Task: estimate the ωB97M-V//ωB97X-D3(BJ) result for gaseous Zn(OMe) (name: methoxozinc) (remark: not checked against measurements).
Answer: IE_v 8.48 eV, electron affinity at the fixed neutral geometry 1.51 eV, EA (adiabatic) 1.70 eV and anion VDE 1.88 eV

Task: estimate the B2GP-PLYP-D3(BJ)//ωB97X-D3(BJ) result for gaseous WF3Cl3 (name: trichlorotrifluorotungsten) (remark: not checked against measurements).
Answer: IE_v 11.70 eV, adiabatic IP 10.80 eV, electron affinity at the fixed neutral geometry 3.53 eV, EA (adiabatic) 3.82 eV and anion VDE 4.04 eV

Q: What does PBE0-D3(BJ)//ωB97X-D3(BJ) give for gaseous AlH3(NEtMe2) (name: (ethyldimethylamine)trihydridoaluminium (DMEAA)) (remark: not checked against measurements)?
A: The IE_v is 9.40 eV and the adiabatic IP is 8.28 eV.

Task: estimate the B2GP-PLYP-D3(BJ)//ωB97X-D3(BJ) result for gaseous GaMe(OiPr) (name: isopropoxo(methyl)gallium) (remark: not checked against measurements).
Answer: IE_v 7.28 eV, adiabatic IP 6.29 eV, electron affinity at the fixed neutral geometry 0.90 eV, EA (adiabatic) 1.45 eV and anion VDE 1.74 eV

Task: estimate the ωB97M-V//ωB97X-D3(BJ) result for gaseous Sr(C5Me5) (name: (pentamethylcyclopentadienyl)strontium) (remark: not checked against measurements).
Answer: IE_v 4.63 eV, adiabatic IP 4.57 eV, electron affinity at the fixed neutral geometry 0.73 eV, EA (adiabatic) 0.84 eV and anion VDE 0.84 eV

Task: estimate the B2GP-PLYP-D3(BJ)//ωB97X-D3(BJ) result for gaseous Ir(MeCp)(C4H6) (name: (butadiene)(methylcyclopentadienyl)iridium) (remark: not checked against measurements).
Answer: IE_v 7.26 eV and adiabatic IP 6.77 eV

Q: What does PBE0-D3(BJ)//ωB97X-D3(BJ) give for gaseous MoH5 (name: molybdenum pentahydride) (remark: not checked against measurements)?
A: The IE_v is 9.04 eV, the adiabatic IE with rearrangement upon ionization is 7.45 eV, the electron affinity at the fixed neutral geometry is 0.86 eV, the EA (adiabatic) is 1.49 eV and the anion VDE is 2.53 eV.

Q: What does r²SCAN-D4//ωB97X-D3(BJ) give for gaseous InMe3(OH2) (name: aquatrimethylindium) (remark: not checked against measurements)?
A: The IE_v is 8.26 eV, the adiabatic IP is 7.27 eV, the adiabatic EA with the anion optimized to a complex of weakly interacting fragments is 0.31 eV and the anion VDE (anion is a weakly bound complex of fragments) is 1.44 eV.

Q: What does r²SCAN-D4//ωB97X-D3(BJ) give for gaseous GaBr3(PMe3) (name: tribromo(trimethylphosphine)gallium) (remark: not checked against measurements)?
A: The IE_v is 8.86 eV, the adiabatic IP is 8.69 eV, the EA (adiabatic) is 0.96 eV and the anion VDE is 2.42 eV.

Task: estimate the r²SCAN-D4//ωB97X-D3(BJ) result for gaseous Fe(OH) (name: hydroxoiron) (remark: not checked against measurements; a ground state's spin is unsure).
Answer: IE_v 7.75 eV, adiabatic IP 7.64 eV, electron affinity at the fixed neutral geometry 1.12 eV and EA (adiabatic) 1.19 eV

Q: What does B2GP-PLYP-D3(BJ)//ωB97X-D3(BJ) give for gaseous SeCl(SH) (name: chloro(sulfanyl)selenium) (remark: not checked against measurements)?
A: The IE_v is 9.27 eV, the adiabatic IP is 8.89 eV, the electron affinity at the fixed neutral geometry is 0.41 eV, the EA (adiabatic) is 1.86 eV and the anion VDE is 3.29 eV.

Q: What does B2GP-PLYP-D3(BJ)//ωB97X-D3(BJ) give for gaseous SiClI3 (name: chlorotriiodosilane)?
A: The IE_v is 9.32 eV.